Simulation summary

formula	case	functional	remark	result
H_i in the interface region of HfO2 on In-terminated InP(001)	4.5 Å into the InP from interface 2, the lower cation-terminated (001) face of InP against HfO2, bonded to 1 H at charge +1, bonded to 1 In at charge -1, Fermi level at the VBM of InP, against H2 molecules	HSE06	one site in one model; the defect moves or rebonds away from this site; its depth differs with its charge; not checked against measurements	formation energy (charge +1) -1.64 eV
TaCp2N adsorbed on N-terminated ε-TaN(10-11)	-	optB88-vdW//rev-vdW-DF2	the same calculation in rev-vdW-DF2 missed its lab check; an adsorbate's ring lies on the surface, and has nearly left its metal	formation energy (against Ta(s), CH4(g), NH3(g) and H2(g)) 6.74 eV
Ag_i point defect near the interface of a-HfO2 on a-InGaZn4O7	3.7 Å into the amorphous InGaZn4O7 from interface 2, bonded to 4 O at charge +5, bonded to 3 O + 3 Zn at charge +1, Fermi level at the VBM of amorphous InGaZn4O7, against fcc Ag	HSE06	one site in one model; includes a wider rearrangement of the stack; the defect moves or rebonds away from this site; its depth differs with its charge; a hybrid's energy for a metal is a doubtful reference; not checked against measurements	formation energy (charge +4) -4.17 eV; formation energy (charge +3) -3.37 eV; formation energy (charge +2) -1.85 eV
interstitial Cl in amorphous In2O3	mean over sites, Fermi level at the conduction band minimum, against ½Cl2	HSE06	a learned potential made the glass; not checked against measurements	formation energy (charge -1) -0.27 eV